DFT results

crystal  space group  system  theory  remark  result
Y7Ni2TeSe  #44  -1% [001] uniaxial strain  DFT (r2SCAN)  -  longest distance from Se to its first shell of neighbours 3.158 Å; mean transverse strain 0.272 %
ordered Sb3Te0.5Se1.5  #6  +1.2% equibiaxial strain in (100)  DFT (r2SCAN)  -  longest distance from Se to its first shell of neighbours 3.813 Å; strain normal to the (100) plane -0.632 %
BaCa4Te3Se2  #8  +2.4% equibiaxial strain in (010)  hybrid DFT (HSE06)  -  longest distance from Se to its first shell of neighbours 3.336 Å; strain normal to the (010) plane -1.499 %
Ti2PtSe6  C2/m  at 4.5 GPa  r2SCAN+D3(BJ)  -  longest distance from Se to its first shell of neighbours 2.531 Å; change in volume -9.391 %
Mg2Pb3S3Se2  #44  at p = 8 GPa  hybrid DFT (HSE06)  -  longest distance from Se to its first shell of neighbours 2.893 Å; change in volume -10.61 %
SrSn2Se3  Immm  -  hybrid DFT (HSE06)  -  longest distance from Se to its first shell of neighbours 3.110 Å
LaSc3As4Se4  #6  +0.75% equibiaxial strain in (010)  hybrid DFT (HSE06)  -  longest distance from Se to its first shell of neighbours 3.350 Å; strain normal to the (010) plane -0.497 %
W2MoReSe8  #44  +3% equibiaxial strain in (010)  r2SCAN+D3(BJ)  -  longest distance from Se to its first shell of neighbours 2.586 Å; strain normal to the (010) plane -1.713 %
Pb6S5Se  #12  -1.6% [100] uniaxial strain  hybrid DFT (HSE06)  -  longest distance from Se to its first shell of neighbours 3.045 Å; mean transverse strain 0.504 %
C18H14O2Se2  #2  at p = 4 GPa  r2SCAN+D3(BJ)  -  longest distance from Se to its first shell of neighbours 1.868 Å; change in volume -16.64 %
CaGa2Se2Te2  #66  -  hybrid DFT (HSE06)  -  longest distance from Se to its first shell of neighbours 2.452 Å
C4H10Se  #4  at p = 3 GPa  rVV10  -  longest distance from Se to its first shell of neighbours 1.490 Å; change in volume -15.17 %
Pd2TeSeO6  Cm  +1% uniaxial strain along [010]  rVV10  -  longest distance from Se to its first shell of neighbours 1.877 Å; mean transverse strain -0.239 %
C6H3F5O3Se  #2  at p = 1 GPa  r2SCAN+D3(BJ)  -  longest distance from Se to its first shell of neighbours 1.958 Å
La4PtSe3  #65  -  DFT (r2SCAN)  -  longest distance from Se to its first shell of neighbours 3.154 Å
SbSe2  #12  -2% equibiaxial strain in (001)  HSE06+D3  doubtful: the result may have an error that comes from the set-up or the analysis  longest distance from Se to its first shell of neighbours 2.848 Å
TeSe  #1  +1% [100] uniaxial strain  HSE06+D3  -  longest distance from Se to its first shell of neighbours 2.593 Å
As4Se2S3  #15  -2.4% [100] uniaxial strain  r2SCAN+D3(BJ)  -  longest distance from Se to its first shell of neighbours 2.451 Å; mean transverse strain 0.293 %
CsSe3  #2  +1.6% [001] uniaxial strain  DFT (r2SCAN)  -  longest distance from Se to its first shell of neighbours 2.390 Å
ordered Al1.5Ga0.5Se3  #8  -1.5% equibiaxial strain in (001)  hybrid DFT (HSE06)  -  longest distance from Se to its first shell of neighbours 2.471 Å; strain normal to the (001) plane 0.652 %
PbGe3SSe3  #8  -0.75% [010] uniaxial strain  hybrid DFT (HSE06)  -  longest distance from Se to its first shell of neighbours 3.433 Å; mean transverse strain 0.335 %
beta-tin monoselenide  -  -1.5% equibiaxial strain in (001)  r2SCAN+rVV10  -  longest distance from Se to its first shell of neighbours 2.997 Å; strain normal to the (001) plane 0.973 %
InSe (indium monoselenide)  #12  -1.5% equibiaxial strain in (100)  HSE06+D3  -  longest distance from Se to its first shell of neighbours 2.675 Å; strain normal to the (100) plane 0.270 %
MoSe2 (molybdenum diselenide)  #12  at p = 1.5 GPa  r2SCAN+rVV10  -  longest distance from Se to its first shell of neighbours 2.629 Å; change in volume -3.935 %